{"formula": "Co2MoVSb4", "sg": "#187", "xc": "LDA", "average volume per atom [Å³ per atom]": 17.4}
{"formula": "RuSi2", "sg": "#225", "xc": "rSCAN", "electronic DOS in a window of about ±0.2 eV centered on the Fermi energy [states/eV per atom]": 0.697, "⟨vF⟩ [10⁵ m/s]": 5.978}
{"formula": "BN", "sg": "#187", "case": "+2% biaxial strain in the (0001) plane, other dimensions held", "xc": "rev-vdW-DF2", "remark": "doubtful", "harmonic mean of the directional hole effective masses [mₑ]": 0.946}
{"formula": "BiSbTe3", "sg": "#8", "xc": "PET-OMat-S+D3(BJ) (machine-learned potential)", "G_VRH [GPa]": 16.75, "Young's modulus (Voigt–Reuss–Hill average) [GPa]": 43.20, "ω_max(Γ) of the simulation cell [cm^-1]": 156.2, "relative energy E_rel (reference: P21/m ordering) [meV per atom]": 1.033}
{"formula": "AgLiCl2", "sg": "#166", "case": "+1% uniaxial strain along [0001], other dimensions held", "xc": "MACE-MPA-0+D3(BJ) (machine-learned potential)", "strain energy [meV per atom]": 0.389, "tension-positive uniaxial stress [GPa]": 0.662}
{"formula": "MnCoPd3Pt3", "sg": "#25", "xc": "PBEsol", "electronic DOS in a window of about ±0.2 eV centered on the Fermi energy [states/eV per atom]": 1.247, "spin polarization P close to the Fermi level [%]": -39.11, "largest local spin magnetic moment μ_spin [μ_B]": 3.858}
{"formula": "wurtzite AgI", "xc": "PBEsol", "lowest q = 0 optical phonon frequency ν_opt (minus sign if imaginary) [cm^-1]": 20.32}
{"formula": "AlTaSe4", "sg": "#187", "xc": "optB88-vdW", "calculated energy band gap [eV]": 0.00}